Simulation summary

RPBE//rev-vdW-DF2 gives surface decomposition of MoOI3* to MoOI2* + I* on the Si termination of Mo5Si3(110) (remark: the barrier may be too low, as DFT didn't follow the whole path) an energy barrier for the surface reaction from the adsorbed initial state of 0.25 eV.

r2SCAN+rVV10 gives the etch step *Ga + *OH + HBr(g) → *Ga-Br + H2O(g) (HBr turning OH into H2O) on OH/H2O-terminated GaN(0001) (3:1 ratio, one ligand on every top Ga) (in-plane supercell area: 1.05 nm2) (remark: not checked against measurements; the polar slab has an unscreened field; the surface is metastable, as it has a lower form) a reaction energy from the separated reactants to the separated products, at the best site found of -0.69 eV.

hybrid DFT (HSE06) gives an As dangling bond (backed by one Al, one Ga and one In) with added OH near the interface of Al2O3 on As-terminated In0.5Ga0.5As(001) (1.1 Å inside the In0.5Ga0.5As from interface 1, where its top As-terminated (001) surface meets Al2O3) (remark: one site in one model; the passivant doesn't stay bonded at the defect; the defect moves or rebonds away from this site) a total spin magnetization in charge state 0 of 0.00 Bohr magnetons.

DFT (r2SCAN) gives O at an interstitial site in amorphous In-Zn oxide (In:Zn = 1:3 at. ratio) (at a site where it sits at charge 0 as a peroxide ion, one O bonded to Zn at 1.94, 2.08 and 2.15 Å, the other O to Zn at 1.99, 2.14 and 2.29 Å) (remark: a learned potential made the glass; not checked against measurements, and a related check on crystals missed; a single hole may be bound too weakly; one site in one model; includes a lasting rearrangement of the glass; a lower form of another sort isn't counted) a (0/1-) charge transition level below the CBM of 0.09 eV.

DFT (r2SCAN) predicts that the Pd_N defect in AlTi2N (P63/mmc) (remark: not checked against measurements) has a heat of solution of palladium (references: bulk Pd, N2) of 8.10 eV.

optB88-vdW on rev-vdW-DF2 geometries predicts that an ordered monolayer of the carboxylic acid C12H22O2 (R-COOH → RCOO* + ½ H2, R = undec-10-enyl) on bare NiAl(110) (remark: this kind of calculation missed its lab check) has a grafting density that minimizes the energy per molecule (candidates 3.46 and 4.33) of 4.33 molecules/nm².

DFT (r2SCAN) gives substitutional V on the Ir site in amorphous Ir45Ta55 (averaged over sites) (remark: not checked against measurements; a learned potential made the glass; some hops end in hardly any well; only 2 sites gave a value; sites were chosen for an easy hop of the host's atom) a barrier to jump into a neighbouring Ir vacancy of 0.79 eV.

optB86b-vdW on r2SCAN geometries predicts that Ag diffusing interstitially in TaN (tantalum nitride) (P-62m) (remark: not checked against measurements) has an activation energy for migration within the (001) plane of 2.83 eV, a migration energy for three-dimensional diffusion of 2.90 eV, a true interstitial energy above the ground-state configuration on a host lattice site of 0.66 eV and an interstitial migration energy Em along a path that never takes a substitutional site of 2.23 eV.

r2SCAN+rVV10//rev-vdW-DF2 predicts that the reaction Co(Me-amd)2(g) + 7/4 BH3(g) → Co(s) + 7/4 BH2N(C(CH3)(NCH3))(CH3)(g) + 1/4 N2(g) + CH4(g) (Me-amd: N,N'-dimethylacetamidinate) (remark: this method missed its lab check, putting depositions too far uphill) has a ΔE_elec of reaction of -4.73 eV, a ΔG at 200 °C with each gas at 1 bar of -4.53 eV, a ΔG at 300 °C with each gas at 1 bar of -4.52 eV and a ΔG at 400 °C with each gas at 1 bar of -4.51 eV.

r2SCAN+rVV10 gives a surface Pd atom (bonded to H and 9 Pd; level with the adsorbate-free surface's top heavy atom; one of 3 alike) beside reacted SiHMe3 (split into C3H9Si (on Pd) and H (on Pd)) on adsorbate-free Pd(111) (surface coverage 0.95 nm⁻²) (remark: other products may be lower) an internuclear distance of the palladium-hydrogen bond of 1.79 Å, a Pd-Pd bond length (min) of 2.73 Å and a longest Pd–Pd bond of 2.81 Å.

rev-vdW-DF2 gives the band of the bend of OH bonded to two Hf (one mode per cell) at the reacting site after the step O-MoF5* + H2O → O-MoF4(OH)* + HF (earlier: MoF6 binds at O-H and loses F as HF) on hydroxylated m-HfO2(-111) (2.3 terminal OH and 2.3 μ-OH per nm²) (slab model with a cell area of 1.3 nm²) (remark: not checked against measurements; other bonds also changed, which the equation doesn't show; the product may have lower forms) an integrated IR absorption intensity per cell, polarised along the surface normal of 5.8 km/mol.

r2SCAN+rVV10 predicts that one Si atom on an unsupported monolayer of h-BN perforated by a six-atom, one-ring pore with 6 singly H-capped rim atoms (at its landing site) has a calculated occupied–unoccupied gap at the Brillouin-zone centre (72-atom periodic sheet) of 2.35 eV.

RPBE-D3(0) on r2SCAN+rVV10 geometries gives a single fluorine atom on a pristine suspended single-layer 1H-WSe2 membrane (remark: barely checked against measurements) an atomic binding energy at the strongest binding site (free-atom reference, exothermic positive) of 1.67 eV and an E(adsorbed) − E(sheet) − ½E(F2), deepest site of -0.69 eV.

HSE06 on r2SCAN geometries predicts that an O atom (bonded to 3 Ga; 3.68 Å from the defect) at an O vacancy holding two H (charge +2; as one H on metal and a hydroxyl; the missing O was bonded to 3 Ga; nearest metals Ga at 1.8 Å, Ga at 1.8 Å, Ga at 2.5 Å, Ga at 3.3 Å and Ga at 3.4 Å) in amorphous Ga-Zn oxide (Ga:Zn = 5:1) (remark: such values missed their lab check; a learned potential made the glass) has a ¹⁷O QCC (C_Q) of 5.51 MHz.

HSE06 on r2SCAN+rVV10 geometries gives tetragonal (P42/nmc) HfO2 with Ba on 6.25% of the cation sites and W on 6.25% of the cation sites (stress-free, one quasi-random Hf28Ba2W2O64 cell) (remark: the same calculation in r2SCAN+rVV10 missed its lab check; the tetragonal cell is distorted, and is tetragonal only on average) an energy relative to the polar orthorhombic Pca2_1 phase of -12.0 meV per formula unit.

hybrid DFT (HSE06) gives V_O + N near the interface of a-HfO2 on a-InGaZn4O7 (depth in a-InGaZn4O7 = 2.7 Å, relative to interface 1) (remark: one site in one model; the defect moves or rebonds away from this site; its depth differs with its charge) a total spin magnetization in charge state +4 of 1 Bohr magnetons, a length of the shortest bond formed by the N atom, with O, charge state +4 of 1.309 Å, an atomic charge of N in the intrinsic atomic orbital basis, charge state +4 of 0.13 e and a highest Hirshfeld atomic spin density, on N, q = +4 of 0.53 Bohr magnetons.

r2SCAN + transition-state theory gives F interstitial in 5:1:3 (In:Ga:Zn) amorphous In-Ga-Zn oxide (averaged over sites) (remark: a learned potential made the glass; not checked against measurements; a lower hop is often missed; one hop doesn't show how mobile it is) a decimal logarithm of the per-second rate for F hopping to another site over the lowest barrier, charge -1, at 100 °C of 0.6, a decimal logarithm of the per-second rate for F hopping to another site over the lowest barrier, charge -1, at 250 °C of 4.2 and a decimal logarithm of the per-second rate for F hopping to another site over the lowest barrier, charge -1, at 400 °C of 6.1.

PBEsol on HSE06 geometries gives the Mn_Al defect in α-alumina (R-3c) (charge 0, spin 2, about C1 symmetry, nucleus: Al with 6 O at 1.85 to 1.97 Å, 2.81 Å from the atom with the most spin) a spin density integrated over the atom's Voronoi cell of 0.003 electrons.

DFT (r2SCAN) gives the F_i defect in NbC (niobium carbide) (Fm-3m) (lowest-energy site, F kicks out C and occupies its site, F coordinated by 6 Nb and 4 C, host C displaced off-lattice) a nearest F–Nb separation of 2.30 Å, a nearest F–C separation of 2.52 Å and an off-center displacement of F from the vacancy at the nearest ideal C site of 0.35 Å.

hybrid DFT (HSE06) gives the Pd_Zr defect in monoclinic zirconia (P21/c) (charge -1, spin 1/2, about C1 symmetry, nucleus: O with 1 Pd at 1.97 Å and 2 Zr at 2.03 to 2.13 Å, 1.97 Å from the atom with the most spin) an isotropic ¹⁷O HFCC of -13.3 MHz, an electron–nuclear dipolar coupling constant T for ¹⁷O (A∥ = A_iso + 2T) of -3.49 MHz, an electric quadrupole interaction constant eQV_zz/h of O-17 of -5.93 MHz, a η of 0.18, a spin density integrated over the atom's Voronoi cell of 0.017 electrons and a local s-channel spin population (PAW-sphere projection) of 0.002 electrons.

PBEsol on HSE06 geometries gives an O vacancy with added H and F (charge +2; 0.1 Å into the amorphous Al2O3 from the interface; nearest its centre are F at 0.6 Å, H at 1.4 Å and Al at 2.0 Å) in a stack of bilayer of a-Al2O3 on top of a-InGaZnO4 (remark: atoms' shifts narrowly missed their lab check; one small model of the interface; includes a wider rearrangement of the stack) a defect-induced O 1s core-level binding-energy shift without final-state effects, for an individual atom 3.9 Å from the defect centre of 0.29 eV.

rev-vdW-DF2 predicts that Cl* + H2O* → OH* + HCl* on Al-terminated Ni2Al3(10-11) (remark: this method missed its lab check; a lower minimum lies just before the saddle) has an E_act vs. separately adsorbed reactants of 0.78 eV.

RPBE//rev-vdW-DF2 predicts that the reaction HI* → H* + I* on Mo(110) precovered with 2.3 (Cp) per nm² (periodic surface cell of 1.75 square nanometres) (remark: not checked against measurements) has a reaction energy relative to isolated adsorbed species, without coadsorbate interactions of -2.45 eV.

HISS predicts that a regular Hf-O bond near the interface of HfO2 on Ge(001) (1.8 Å into the amorphous HfO2 from interface 1, the upper (001) face of Ge against HfO2, total charge 0, reaction: among the atoms of Hf-O + HF, a step that breaks O-Hf, O-Hf, O-Hf, O-Hf, Hf-O and O-H and forms O-Hf and O-H) (remark: one path at one site in one model; not checked against measurements) has an initial-state energy relative to the isolated neutral site and gas-phase HF of -1.53 eV and a final-state energy on the reaction path, measured from the unreacted neutral site and isolated HF of -2.23 eV.